Simulation summary

Task: estimate the r2SCAN meta-GGA result for the (2 1 0) facet of orthorhombic intermetallic YPtGa (No. 62).
Answer: vacuum work function 3.58 eV

Q: What does DFT-LDA give for the (0001) facet of rhombohedral As3Te4 (No. 166)?
A: The vacuum work function is 4.51 eV.

Q: What does r2SCAN meta-GGA give for the (021) surface of Sc5Se3 (Pnma)?
A: The vacuum work function is 3.18 eV.

Q: What does r2SCAN meta-GGA give for the (21-30) facet of hexagonal Zr5BSb3 (No. 193)?
A: The vacuum work function is 4.11 eV.

Task: estimate the r2SCAN meta-GGA result for the (0001) facet of hexagonal Ta5Si3N (No. 193).
Answer: vacuum work function 3.67 eV

Q: What does r2SCAN meta-GGA give for the (2 2 1) facet of L21 SnFeRh2?
A: The vacuum work function is 4.32 eV.

Q: What does r2SCAN meta-GGA give for the (01-18) facet of rhombohedral Hf2ZrC2 (hafnium zirconium carbide) (No. 166)?
A: The vacuum work function is 3.35 eV.

Task: estimate the r2SCAN meta-GGA result for the (010) surface of Ca2Pd2Sb (C2/c).
Answer: vacuum work function 3.45 eV